First-principles data

According to HISS+SOC, the I<sub>2</sub>O<sub>4</sub>Pb<sub>3</sub>Te (010) surface (Amm2, no. 38) (5.7 Å thick film) has an E<sub>vac</sub> − E<sub>VBM</sub> of 7.2 eV. At the LDA level, the HI<sub>2</sub>K (100) surface (I4/mcm, no. 140) (11.8 Å thick film) shows an E<sub>vac</sub> − E<sub>VBM</sub> of 6.3 eV. At the HSE06+D3(BJ) level, a 2D form of Ga<sub>4</sub>In<sub>2</sub>SeTe<sub>5</sub> (Cm, no. 8) (1L nanosheet) (remark: doubtful) shows an E<sub>vac</sub> − E<sub>VBM</sub> of 5.5 eV. At the r2SCAN level, the (11-20) surface of Cs2SiH6 (P-3m1) (11.5 Å film) shows an E<sub>vac</sub> − E<sub>VBM</sub> of 3.8 eV. At the EV93 level, the Pb<sub>4</sub>S<sub>5</sub>Sn (110) surface (I4/m, no. 87) (6.6 Å thick film) shows an E<sub>vac</sub> − E<sub>VBM</sub> of 3.7 eV. According to LDA, P substituting for N in a sheet of HfNAt (1 in 8) (remark: doubtful) has an E<sub>vac</sub> − E<sub>VBM</sub> of 5.2 eV. According to r2SCAN+rVV10, the GeSi<sub>2</sub> (101) surface (I4<sub>1</sub>/amd, no. 141) (film thickness: 15.2 Å, termination: H) has an E<sub>vac</sub> − E<sub>VBM</sub> of 4.6 eV. According to r2SCAN, the CuLaSe<sub>3</sub>Sr (010) surface (P2<sub>1</sub>/m, no. 11) (8.2 Å thick film) has an E<sub>vac</sub> − E<sub>VBM</sub> of 4.6 eV. At the PBEsol level, the (001) facet of tolovkite (IrSSb) (6.0 Å thick film) shows an E<sub>vac</sub> − E<sub>VBM</sub> of 4.8 eV. At the HSE06 level, a 2D form of Br<sub>4</sub>CrLi (P2/m, no. 10) (2-layer-thick film) shows an E<sub>vac</sub> − E<sub>VBM</sub> of 7.3 eV. According to HISS, a sheet of GeAsSe (C2/m) (3 layers) has an E<sub>vac</sub> − E<sub>VBM</sub> of 5.5 eV. According to HSE06, a 2D form of Ga<sub>2</sub>STe (remark: doubtful) has an E<sub>vac</sub> − E<sub>VBM</sub> of 5.3 eV. At the EV93 level, the point defect V<sub>Te</sub><sup>×</sup> (next to 3 In) in a sheet of InSbSeTe<sub>2</sub> (calculated in a cell of 35 atoms) (remark: doubtful) shows an E<sub>vac</sub> − E<sub>VBM</sub> of 4.1 eV. According to PBEsol, a film with its surfaces parallel to the (100) planes of AsBa<sub>2</sub>MgSb (slab thickness of about 10 Å, indexed in the ordered cell, Ba atoms nearest the surface replaced with Sr) has an E<sub>vac</sub> − E<sub>VBM</sub> of 3.7 eV. At the HSE06+D3(BJ) level, a 2D form of Hf<sub>2</sub>Se<sub>7</sub>Te<sub>3</sub>Zr<sub>3</sub> (Cm, no. 8) (2-layer-thick film) shows an E<sub>vac</sub> − E<sub>VBM</sub> of 5.3 eV. At the LDA level, the Ca<sub>2</sub>N<sub>3</sub>P (001) surface (Cmce, no. 64) (11.2 Å thick film) shows an E<sub>vac</sub> − E<sub>VBM</sub> of 4.4 eV.